First-principles data

[r2SCAN] MgAu₂P₄ [I4₁/a]: total magnetic moment per atom = 0.00 μB per atom
[r2SCAN+D4] Br₂Cl [C2]: E_form = -0.07 eV atom⁻¹